H1 Ni1 Si1 Th1 (space group P3m1) by DFT-r2SCAN → absorptive part of the interband relative permittivity at 0.5 eV 46, absorptive part of the interband relative permittivity at 0.75 eV 40, absorptive part of the interband relative permittivity at 1 eV 20, absorptive part of the interband relative permittivity at 1.25 eV 12, absorptive part of the interband relative permittivity at 1.5 eV 8.0, absorptive part of the interband relative permittivity at 2 eV 12
Br1 H4 K5 (space group R-3m) by r²SCAN+rVV10 → average atomic basin volume of potassium from Bader analysis 23.8 Å^3, average atomic basin volume of hydrogen from Bader analysis 22.1 Å^3, average atomic basin volume of bromine from Bader analysis 41.5 Å^3
Cr1 Mn1 Rh1 Zn1 (space group F-43m) by DFT-r2SCAN → absorption cross section per unit volume of a small sphere in water from 400 to 700 nm 15 μm²/μm³, absorption cross section per unit volume of a small sphere in water from 700 to 1350 nm 5.6 μm²/μm³
Ba2 S3 Sr1 (space group Immm) by r²SCAN+rVV10 → formation energy per atom -2.44 eV per atom